First-principles data

α-cristobalite SiO2(101) with a single-silanol density of 4.9 nm⁻², band of the C-C stretch of CH bonded to two C and Hf (mixed with the bend of CH bonded to two C and Hf; C-C stretch of CH3 bonded to C; the highest in wavenumber of 3 such; 2 modes per cell) at the reacting site after the step O-H* + Hf(MeCp)2Me(OMe) → O-Hf(MeCp)2Me* + MeOH, 1.6 nm² cell by PBEsol (remark: such values missed their lab check in r2SCAN+rVV10; the product may have lower forms) → intensity-weighted mean harmonic frequency 1493 cm⁻¹